| Compound | Space group | System | Theory | Remark | Result |
|---|---|---|---|---|---|
| SiO2(101) (α-cristobalite, 4.9 single silanols/nm²) | - | band of the C-C stretch of CH bonded to two C and Hf (the lower in wavenumber of 2 such; one mode per cell) at the reacting site after the step O-Hf(C5H5)(NMe2)(OH)* + H2O → O-Hf(C5H5)(OH)2* + HNMe2 (earlier: HfCp(NMe2)3 binds at O-H and loses NMe2 as HNMe2, then H2O replaces the grafted group's NMe2 with OH, releasing HNMe2), lateral cell size 1.6 nm² | r2SCAN+rVV10 | the product may have lower forms | average bond length for the stretching mode 1.417 Å; longitudinal interatomic force constant (Cartesian IFC) of the bond 28.8 eV/Å² |
| silicon (100) surface (2×1) whose dimers each carry one hydrogen atom and one OH group, with all the groups on the same side of the row | - | Si atom (in a molecule with no bond to the surface; bonded to O and 3 C) of intact adsorbed SiMe3(OEt), 0.85 nm⁻² coverage | r2SCAN on r2SCAN+rVV10 geometries | the surface is metastable, as it has a lower form | net Bader charge of the silicon atom in the ground state 2.88 e; final-state Bader charge of Si, including the core-hole charge 2.14 e; change in adsorbate Bader electron population from the ground state to the core-hole state (overestimates electron transfer) 0.06 |
| substitutional In on the Ta site in amorphous Cu50Ta50 | - | averaged over sites | PBEsol on r2SCAN geometries | the same calculation in r2SCAN missed its lab check; a learned potential made the glass; only 2 sites gave a value; sites were chosen for an easy hop of the host's atom | relative activation energy for vacancy hopping vs Ta (barrier difference less binding) -0.69 eV |
| Pca2₁ HfO2 with 12.5% Ce on the cation sites | - | (001)-oriented film at -2% epitaxial strain, biaxial, one Hf28Ce4O64 special quasirandom structure, uniform switching through the Pbcm phase, oxygen ions passing through the cation planes | r2SCAN+rVV10 | - | mean distance moved by the anions relative to the cations 0.739 Å; path-averaged dynamical charge of the anion -2.00 e |
| amorphous In-Ga mixed oxide with a molar In-to-Ga ratio of 1:2 | - | O atom (neighbours Ga at 1.98 Å (which has 5 O), In at 2.13 Å (5 O), Ga at 2.14 Å (6 O), In at 2.22 Å (6 O)), defect-free quenched configuration #2, spectral broadening 1 eV, measured ZnO peak used as the energy calibration standard | r2SCAN with a full core hole | not checked against measurements; a learned potential made the glass | O K-edge XAS peak cross-section (1st of 2 peaks) 0.90 Mb; O K-edge absorption cross section at the 2nd of 2 peaks 0.99 Mb |
| amorphous In-Zn mixed oxide with a molar In-to-Zn ratio of 2:1 | - | O atom (bonded to 3 In; to 4 In without the defect; 2.46 Å from the defect) at an O vacancy holding one H (charge -1; as H on metal; the missing O was bonded to 4 In; nearest metals In at 2.0 Å, In at 2.2 Å, In at 2.3 Å, In at 2.6 Å and Zn at 3.5 Å) | LAK on r2SCAN geometries | such values missed their lab check; a learned potential made the glass; it may ionize in a larger cell; metals trap two of the electrons, and in HSE06 such forms are almost never as stable as charge +1 | ¹⁷O quadrupole coupling constant (C_Q) 3.99 MHz |
| Mg on the Si site at the (113) twin boundary in C54 TiSi2 | - | substituting on the most compressed Si site, one solute atom per 0.72 nm², with a the shortest axis and c the longest | r²SCAN | not checked against measurements | E_seg relative to a substitutional site in bulk TiSi2 (negative if bound) 0.39 eV |
| reaction Cu(Cp)* → Cu* + (Cp)* on Cu(111) | - | - | harmonic transition-state theory on r2SCAN+rVV10//rev-vdW-DF2 | the same calculation in rev-vdW-DF2 missed its lab check on barriers | log10 k_fwd (s⁻¹) at 200 °C 7.6; log10 k_fwd (s⁻¹) at 300 °C 8.4; log10 k_fwd (s⁻¹) at 400 °C 9.0; log₁₀(k_−1/s⁻¹), reverse step, per site with θ = 1 for each reacting adsorbate, T = 300 °C 9.6 |
| zinc-blende AlAs | No. 216 | migration of the magnesium interstitial, path: the lowest for long-range travel, charge +2 | GGA-PBEsol | not checked against measurements | migration barrier 0.97 eV; migration volume ΔVm = ∂Em/∂P 2.8 Å3; rate of change of the diffusion barrier with equibiaxial tensile strain in the (001) plane -12 meV/%; lowest (signed) strain coefficient of the migration energy among orientations, under uniaxial tension along [110] -23 meV/%; highest change in migration barrier per unit tensile strain over all orientations, uniaxial stress along [110] 10 meV/% |
| parallel bilayer of CdI2-type PbCl2 in AbC BcA stacking | - | stacking listed bottom to top, anions in uppercase | r2SCAN+rVV10 | not checked against measurements | relative energy with respect to AbC AbC stacking -28.33 meV per unit cell |
| AlCl3* → AlCl2* + Cl* on Al/Ni-terminated NiAl(110) with 3.0 EtCp/nm² preadsorbed | - | simulation cell of 1.64 nm² in the surface plane | harmonic transition-state theory on optB88-vdW//rev-vdW-DF2 | the same calculation in rev-vdW-DF2 missed its lab check on clean surfaces' barriers; any barrier to entering the layer is left out; may be too fast, as any rise to the separated fragments isn't counted | log10 of the unblocked reaction probability per gas-surface encounter at 300 °C (no blocking by the layer) 0.0 |
| amorphous In-Ga oxide (In:Ga = 1:5) | - | Ga atom (bonded to 4 O; 2.42 Å from the defect) at interstitial H (charge +1; as a hydroxyl; nearest metals Ga at 2.4 Å, Ga at 2.5 Å, Ga at 2.6 Å, In at 2.8 Å and Ga at 2.8 Å) | HSE06 on r2SCAN geometries | such values missed their lab check; a learned potential made the glass | C_Q (e²qQ/h) of ⁷¹Ga 18.3 MHz |
| amorphous In-Ga-Zn oxide (In:Ga:Zn = 5:1:6) | - | O atom (bonded to 2 In, 1 Ga and 1 Zn; to 1 In, 1 Ga and 1 Zn without the defect; 3.23 Å from the defect) at interstitial H (charge +1; as a hydroxyl; nearest metals In at 2.6 Å, In at 2.7 Å, In at 2.7 Å, Zn at 2.9 Å and Ga at 2.9 Å) | LAK on r2SCAN geometries | such values missed their lab check; a learned potential made the glass; includes a lasting rearrangement of the glass | ¹⁷O quadrupole coupling constant (C_Q) -1.69 MHz |
| the aqueous cleavage of the Ga-As bond of Ga(OH)2(H2O)-AsH2 (a cluster model of GaAs) by HF | - | 2 further explicit waters, etchant at 1 mol/L, a path on which the metal first binds the new group | ωB97M-V/SMD//B3LYP-D4 | this method missed its lab check; includes the metal's uptake of water; the metal may hold too few waters | ΔGRC relative to isolated reactants (T = 25 °C) -4.0 kJ/mol; Gibbs energy of the first transition state relative to the separated reactants (Ga-F forms, Ga-O breaks and 2 H transfers, 25 °C) 31.0 kJ/mol; G_rel of the 1st intermediate (intact bond, new metal-bound group other than H2O, T = 25 °C, referenced to separated reactants) -23.8 kJ/mol; G_rel of the 2nd TS (3 H transfers, T = 25 °C, zero at isolated reactants) 55.2 kJ/mol; Gibbs free energy change at 25 °C from the separated reactants to the second intermediate, with the bond intact and a new non-water ligand on the metal center 2.5 kJ/mol; ΔG of the product complex vs. separated reactants (25 °C) -8.6 kJ/mol |
| HNMe2 adsorbed on β-Si3N4(10-10) with 4.5 NH2 and 4.5 NH per nm² | - | coverage 0.76 per nm², intact | rev-vdW-DF2//r2SCAN+rVV10 | not checked against measurements | binding energy to the surface (negative if bound) -0.56 eV |
| amorphous oxide with a metal composition of In:Ga:Zn = 2:1:2 | - | H atom (neighbours Zn at 1.84 Å (which has 3 O), In at 1.89 Å (4 O); nearest O at 2.88 and 2.92 Å) at an O vacancy holding two H (charge +2; as one H on metal and a hydroxyl; the missing O was bonded to 3 In and 1 Zn; nearest metals Zn at 1.9 Å, In at 2.1 Å, In at 2.2 Å, Ga at 3.7 Å and In at 3.8 Å) | HSE06 on r2SCAN geometries | such values missed their lab check, which had only other elements; a learned potential made the glass | ²H quadrupole coupling constant C_Q 0.053 MHz; asymmetry parameter η of the electric field gradient tensor 0.29 |
| Hf0.5Zr0.5O2 in the antipolar Pbca structure, dual-substituted on the cation sublattice with 6.25% La and 3.12% W | - | unstressed, disorder represented by a single Zr15Hf14La2WO64 quasirandom cell | r²SCAN | not checked against measurements | pseudocubic lattice parameter, shortest axis 5.067 Å; intermediate axis length of the pseudocubic unit cell 5.119 Å; length of the longest pseudocubic cell edge 5.273 Å |
| Si0.5Ge0.5(100) with every Si–Ge dimer saturated by OH (on Si) and H (on Ge), adjacent dimers in a row oppositely oriented | - | F atom (in F5W; bonded to W; accepting an H bond from O; one of 5 alike) of the adsorbed product of the step O-H* + WF6 → O-WF5* + HF, 0.82 nm⁻² coverage | r2SCAN ΔSCF on r2SCAN+rVV10 geometries | not checked against measurements; one random arrangement of the alloy; the product may have lower forms | initial-state contribution to the fluorine 1s chemical shift from fluorine bonded to tungsten in WF6 vapour -1.39 eV |
| GaN(0001) with a 3:1 OH:H2O termination of the top-layer Ga atoms | - | reaction O-H* + Ti(NMe2)4 → O-Ti(NMe2)3* + HNMe2 (first ligand exchange), 1.05 nm² slab cell | r2SCAN+rVV10 | other bonds change too; the polar slab has an unscreened field; the saddle covers only a later part of the step; the saddle may be that of another motion | zero-point-energy correction to the energy barrier from the initial state of the path -0.02 eV; zero-point vibrational energy (ZPVE) correction to the TS energy, relative to the separated reactants 0.03 eV |
| second activated complex formed as F⁻ breaks the Si–O bond of Si(OH)2F-OSi(OH)3 (a cluster mimicking SiO2) in aqueous solution | - | 1 further explicit water, etchant at 1 mol/L, associative path; at this point: Si-O breaks | ωB97M-V/SMD//B3LYP-D4 | - | Wiberg bond index of the Si–O bond to the leaving group 0.14; IAO charge on the central Si atom 2.02 e; leaving O atom charge (IAO) -1.08 e |
| antiparallel bilayer of GaSe-type InTe with its upper layer shifted 5/6 of the cell's long diagonal from AbbA AccA stacking | - | sites lettered from the bottom, anions in capitals, AbbA BaaB is at 1/3 | r2SCAN+rVV10 | not checked against measurements | energy relative to AbbA BaaB stacking 63.48 meV per unit cell; spacing of the atomic planes bounding the van der Waals gap 3.895 Å |
| Sc-O bond breaking by HF(aq) in Sc2O3 modeled as a ScF2(H2O)-OSc(OH)2(H2O) cluster | - | extra explicit waters: 3, etchant: 1 M, path: new group binds to the metal first | ωB97M-V/C-PCM//B3LYP-D4 | this method missed its lab check; the metal has fewer neighbors than in many solids, so may react far more easily than its film; the metal may hold too few waters; ωB97M-V's barriers on metals are below measured ones; forms with a further bridge, which can be much lower, were left out | Δ‡G at 25 °C (greatest increase from the reactants or any preceding local minimum) 49.3 kJ/mol; log₁₀(k_TST/s⁻¹) per bond (25 °C, [etchant] = 1 M) 4.2 |
| aqueous-phase oxidation of Si(OH)3-SiH2SiH3 (a model cluster for silicon) by HO2⁻ at the Si-Si bond | - | 3 more waters included explicitly, 1 mol dm⁻³ etchant, oxidation proceeds stepwise | PBE0-D3(BJ)/SMD//B3LYP-D4 | this method missed its lab check | ΔGRC relative to isolated reactants (T = 25 °C) -22.8 kJ/mol; ΔG of TS1 for Si-O bond formation at 25 °C with respect to the separate reactants 19.7 kJ/mol; ΔG of the adduct intermediate with respect to the separate reactants at 25 °C 1.8 kJ/mol; ΔG(25 °C) for separated reactants → TS2 (Si–Si and O–O cleavage with Si–O formation and H transfer) 18.2 kJ/mol; ΔG of the product complex vs. separated reactants (25 °C) -526.6 kJ/mol |
| cubic CoSi2 | No. 225 | B at a vacancy trap on the Co sublattice, B uptake from B2H6 with H2 evolution, at a site bordered by 8 Si, counting the cost of creating the vacancy by moving one Co to its elemental phase | r2SCAN+rVV10 on rescaled r2SCAN geometries | not checked against measurements | E_sol (no ZPE) 1.40 eV; energy of dissolution (r2SCAN ZPVE included) 1.03 eV |